Computed values

Formula; Space group; Theory; Density [g/cm³]; Decomposition energy ΔEd (compound minus competing phases) [meV atom⁻¹]; Atomization energy per atom [eV/atom]; N(EF) [per eV per atom]
trigonal CuZnS₂; P-3m1; r2SCAN+rVV10; 4.47; 186; 3.44; 0.13